Simulation summary

formula & symmetry & system & functional & remark & result \\
\hline
orthorhombic magnesium silicon nitride & Pna2_1, no. 33 & +1.6% biaxial strain in the (001) plane & PBEsol & - & volume per atom 10.9 Å³/atom \\
hexagonal potassium metagallate (KGaO2) & P6_3/mmc, no. 194 & - & r2SCAN+D3(BJ)-ATM & - & formation energy per atom -1.95 eV atom⁻¹ \\
Al2PAs & P-4m2 & - & PBEsol on HSE06 bands + spin-orbit coupling & doubtful & hole mobility along the c axis at 300 K 145.0 cm2/V·s \\
inverse Heusler Mn2RuSn & F-43m & - & HISS & - & volume per atom 16.1 Å³/atom \\
tetragonal YScSe2 & P4/mmm, no. 123 & - & HISS+SOC & - & volume per atom 22.0 Å³/atom \\
tetragonal silver aluminum telluride (AgAlTe2) & P4_2/m, no. 84 & - & WC & - & hole eff. mass (directional harmonic avg.) 0.503 m0; C11 19.22 GPa; C12 13.02 GPa; C13 1.62 GPa; C33 24.17 GPa \\
CsNaSeF6 & P312 & -2% biaxial strain in the (0001) plane & PBEsol & without LO-TO splitting & highest Γ-point phonon frequency 521 cm-1 \\
trigonal Mg2HgZnS4 & P3m1, no. 156 & at 1 GPa & OFR2 & - & calculated VBM–CBM gap 1.30 eV \\
tetragonal SrAg2Se2 & I4/mmm, no. 139 & - & PBEsol & doubtful & average electronic part of the relative permittivity 11.37; mean long-wavelength refractive index 3.372 \\
Ru3RhSn8 & P422 & +2% biaxial strain in the (100) plane & mTASK & - & average DOS within approximately ±0.4 eV of the Fermi level 0.478 states/eV per atom \\
tetragonal BeGaAlTe4 & I-4, no. 82 & -0.8% biaxial strain in the (001) plane & HSE06 & - & volume per atom 28.6 Å³/atom \\
ScAgZnAl & F-43m & +2% biaxial strain in the (001) plane & OFR2 & doubtful: the average over energy may be far from the value at the Fermi level itself, and can even change the other way & average DOS within approximately ±0.2 eV of the Fermi level 0.307 states/eV per atom \\
MgScCo2Ni2 & Imm2 & - & PBEsol & - & volume per atom 12.8 Å³/atom \\
tetragonal KNaMg2As2 & P4mm, no. 99 & - & PBEsol & doubtful & average electronic part of the relative permittivity 7.783; isotropic average of the lattice thermal conductivity tensor at 300 K 1.718 W/m-K; κ_lat ⊥ c at 300 K 2.249 W/m-K; κ_L,c(300 K) 0.657 W/m-K; average κ_L at 300 K (isotopically pure) 1.755 W/m-K; mean long-wavelength refractive index 2.790 \\
Nb2CoNi3Si4 & C222 & - & PBEsol & - & ρ 7.013 g/cc; average nearest-neighbour interatomic distance 2.329 Å; a-axis lattice constant 5.051 Å; b lattice parameter 9.902 Å; lattice parameter c 5.048 Å; mean nearest-neighbour (NN) distance of nickel for a coordination number of 4 2.227 Å \\
tetragonal Ti4Fe & I4/m, no. 87 & +1.6% biaxial strain in the (001) plane & MACE-MPA-0 (machine-learned potential) & - & lowest optical phonon frequency at Γ (imaginary shown as negative) 82.38 cm-1 \\